| formula | space group | method | formation energy [eV atom⁻¹] |
|---|---|---|---|
| DyTaN2S | P3m1, no. 156 | DFT-r2SCAN | -1.66 |
| AgPd2Al5O8(OH)2 | P2/m, no. 10 | DFT-r2SCAN | -2.30 |